1. Sc2BiSbTe6 (No. 8), neutral missing Sc atom (v_Sc) (site 1 of 2), supercell size: 30 atoms: r2SCAN+D3(BJ) mean outward relaxation of the nearest neighbours around the defect -0.040 angstrom, greatest distance moved by any host atom 0.105 angstrom
2. Ga3AlB4N8 (No. 8), neutral Ga on the B site (Ga_B) (site 2 of 3), supercell size: 32 atoms: r2SCAN+rVV10 mean outward relaxation of the nearest neighbours around the defect 0.207 angstrom, greatest distance moved by any host atom 0.289 angstrom
3. Rh3Ni2 (No. 139), neutral missing Ni atom (v_Ni), supercell size: 25 atoms: r2SCAN meta-GGA mean outward relaxation of the nearest neighbours around the defect -0.022 angstrom, greatest distance moved by any host atom 0.041 angstrom
4. La8Ir3Te4Se (R-3m), neutral La-on-Ir antisite, 32-atom cell: r2SCAN meta-GGA mean outward relaxation of the nearest neighbours around the defect 0.260 angstrom, greatest distance moved by any host atom 0.604 angstrom
5. Pb4SnS5 (No. 12), neutral missing S atom (v_S) (site 3 of 3), supercell size: 30 atoms: r2SCAN+rVV10 mean outward relaxation of the nearest neighbours around the defect -0.095 angstrom, greatest distance moved by any host atom 0.101 angstrom
6. SrMg2ScAu4 (No. 166), neutral Sc on the Au site (Sc_Au) (4-fold site), supercell size: 32 atoms: DFT (PBEsol) mean outward relaxation of the nearest neighbours around the defect -0.113 angstrom, greatest distance moved by any host atom 0.454 angstrom
7. BaCuAs (No. 194), neutral As on the Cu site (As_Cu), supercell size: 24 atoms: r2SCAN meta-GGA mean outward relaxation of the nearest neighbours around the defect 0.239 angstrom, greatest distance moved by any host atom 0.239 angstrom
8. Ni6InSn (P4/mmm), neutral Ni vacancy (next to 8 Ni and 4 Sn), 32-atom cell: DFT (PBEsol) mean outward relaxation of the nearest neighbours around the defect -0.010 angstrom, greatest distance moved by any host atom 0.081 angstrom
9. La2NiGaO6 (C2/m), neutral O vacancy (site 2 of 2), 40-atom cell: DFT (PBEsol) mean outward relaxation of the nearest neighbours around the defect -0.059 angstrom, greatest distance moved by any host atom 0.336 angstrom
10. Sc8As4S3 (No. 12), neutral As on the S site (As_S) (site 1 of 2), supercell size: 30 atoms: r2SCAN meta-GGA mean outward relaxation of the nearest neighbours around the defect 0.015 angstrom, greatest distance moved by any host atom 0.025 angstrom
11. VHfTaC3 (No. 156), neutral Ta on the vanadium site (Ta_V) (site 2 of 2), supercell size: 48 atoms: r2SCAN meta-GGA mean outward relaxation of the nearest neighbours around the defect 0.044 angstrom, greatest distance moved by any host atom 0.142 angstrom
12. Ge5Si4C (No. 44), neutral missing Si atom (v_Si) (site 2 of 4), supercell size: 50 atoms: r2SCAN meta-GGA mean outward relaxation of the nearest neighbours around the defect -0.255 angstrom, greatest distance moved by any host atom 0.414 angstrom
13. Zr4InSiC2 (No. 187), neutral missing In atom (v_In), supercell size: 32 atoms: r2SCAN meta-GGA mean outward relaxation of the nearest neighbours around the defect -0.003 angstrom, greatest distance moved by any host atom 0.034 angstrom
14. Sc2Ti2Sn2O (No. 139), neutral missing O atom (v_O), supercell size: 35 atoms: r2SCAN meta-GGA mean outward relaxation of the nearest neighbours around the defect -0.053 angstrom, greatest distance moved by any host atom 0.070 angstrom
15. TaWSe3Te (No. 187), neutral missing Ta atom (v_Ta), supercell size: 36 atoms: r2SCAN+rVV10 mean outward relaxation of the nearest neighbours around the defect 0.001 angstrom, greatest distance moved by any host atom 0.175 angstrom
16. CdZn3S2Te2 (No. 8), neutral missing Zn atom (v_Zn) (site 5 of 6), supercell size: 32 atoms: DFT (PBEsol) mean outward relaxation of the nearest neighbours around the defect -0.195 angstrom, greatest distance moved by any host atom 0.462 angstrom